Simulation summary

With DFT-PBEsol, we obtain for Co2AgCuAl6 (No. 156) (at 12 GPa) an average volume per atom of 14 Å³ per atom.